Calculated properties

compound; space group; system; theory; remark; result
RhCuRu4Ti6; #139; -; DFT (PBEsol); -; "near-Fermi-level density of states (DOS, window half-width ≈ 0.4 eV) 0.595 states/eV per atom; formation energy referenced to the P4/mmm phases of Ti3Ru2Cu and Ti3Ru2Rh -3.288 meV atom⁻¹"
Zn2CuTa; #123; -; r2SCAN meta-GGA; -; mean atomic volume 14 Å3/atom
Pb2OClI; C2/m; S substituting for O, 1 in 6; HISS; -; "calculated largest energy gap near the Fermi level 2.833 eV; calculated energy gap between occupied and unoccupied states 2.833 eV"
ordered PdIn0.5Al0.5; #123; -; DFT-LDA; doubtful; average Fermi velocity 7.926 10⁵ m/s